First-principles data

Zn₃PdTi₈ [P4/mmm], (100)-oriented surface, Ti₄PdZn-terminated, with Ti₄Zn₂ beneath and, on the other side, Ti₄Zn₂-terminated, with Ti₄PdZn beneath | DFT (r2SCAN) | mean surface energy 2.17 J/m² | mean tensile surface stress averaged over directions 2.8 N/m
Al2SbP [I-42d], (101) surface, ending in half a plane of Al over Sb | r²SCAN+rVV10 | outer atoms move out from slab middle (Al) -0.74 Å
InLaBa₂Te₅ [Cmc2₁], (010)-oriented surface, Te-terminated, with Te beneath | r²SCAN+rVV10 | calculated gap at face 0.38 eV
IrNiF₆ [P3̄1c], (101̄2)-oriented surface, terminated by 2 F, with 2 F beneath, from the bulk band edges | DFT (r2SCAN) | electron affinity 6.95 eV
Cs2GeCl6 [Fm-3m], Ga on Ge's site | DD-RSH-CAM | transition level above valence band (+1/-1) 2.56 eV | transition level below conduction band (+1/-1) 2.94 eV
Pt₃YP [P4mm], (100)-oriented surface, terminated by half a plane of YPt, with Pt₂P beneath | DFT (r2SCAN) | surface energy 1.72 J/m2
orthorhombic magnesium silicon nitride, Yb(Mg) center | r²SCAN with HSE06 band edges | emission width at 300 K (electron capture at charge +1) 0.53 eV
Al2O3 [C2/m], Mn migration by the interstitial mechanism, θ-phase, charge 0, unpaired electrons: 3 | DFT (r2SCAN) | migration barrier (along [0 1 0]) 0.03 eV | upper bound on the migration barrier (within the (2 0 -1) plane) 2.24 eV | upper bound on the migration barrier (in all three dimensions) 2.65 eV